First-principles data

scalar-relativistic r2SCAN predicts that an isolated neutral La–Re atom pair (lowest electronic state found, spin-unrestricted) has a net number of unpaired spins (2 Å apart) of 2 and a net number of unpaired spins (2.2 Å apart) of 2.